Calculated properties

crystal & symmetry & system & functional & remark & result \\
\hline
WMo2ReS8 & Imm2 & - & PBE+D3(BJ) & - & cell length a 3.140 angstrom; unit-cell parameter b 24.11 angstrom; cell length c 5.449 angstrom; calculated density 6.588 g/cm^3; mean NN distance 2.395 angstrom \\
rhenium manganese indium carbide (Re$_3$Mn$_3$In$_2$C$_2$) & P4mm, #99 & - & GGA-PBEsol & not the ground state & formation energy 0.22 eV/atom \\
Na$_6$AsPS$_4$Se$_4$ & P1, #1 & biaxially strained by +0.5% in the (001) plane & GLLB-SC & - & calculated bandgap energy 2.19 eV \\
intermetallic NbWCo$_6$ & P-6m2, #187 & (0001) biaxial strain, ε$_∥$ = +2.4%, ε$_⊥$ = 0 & r2SCAN+rVV10 & - & DOS near E$_F$ (about ±0.2 eV) 0.940 states/eV per atom \\